SrLaPd$_2$P$_2$ (space group P$\bar{3}$m1, no. 164)
functional: r2SCAN meta-GGA
centroid of the occupied P 3p PDOS (E$_F$ = 0): -2.89 eV